## hexagonal BO3PSr3 (P63/mmc)
r2SCAN results
lowest optical phonon at the zone centre (negative if imaginary): 62.78 cm⁻¹
mean lattice thermal conductivity at 300 K: 3.028 W/(m K)
lattice thermal conductivity across the c axis at 300 K: 3.137 W/(m K)
lattice thermal conductivity along the c axis at 300 K: 2.810 W/(m K)
mean lattice thermal conductivity at 300 K with a single isotope of each element: 3.066 W/(m K)

## double perovskite La2NaO6Ta, -1.6% biaxial strain parallel to (010)
r2SCAN results
remark: without LO-TO splitting
highest zone-center phonon frequency: 744 cm⁻¹

## tetragonal Ag2Cu2S4Ti (I-42m)
HSE06 results
calculated smallest direct gap: 2.845 eV

## Rb2HfI6 (R-3)
DD-r2SCANH results
calculated smallest direct gap: 4.121 eV

## cubic LiRhSiTi (F-43m)
GW (G₀W₀@PBEsol) results
calculated band gap: 1.45 eV

## Cs3RbCu2AsP (Pm)
PBEsol results
remark: doubtful
static dielectric constant: 13.4

## tetragonal ordered SrCdSi0.5Ge0.5 (P4mm)
PET-MAD-S 1.6 (machine-learned potential) results
shear modulus (Hill average): 31.91 GPa
Young's modulus (Hill average): 78.23 GPa
elastic constant C11: 90.02 GPa
elastic constant C12: 19.32 GPa
elastic constant C13: 32.12 GPa
elastic constant C33: 80.71 GPa

## triclinic ordered KSnTe0.5Se2.5 (P1)
r2SCAN results
hole mass (harmonic mean over directions): 1.627 m_e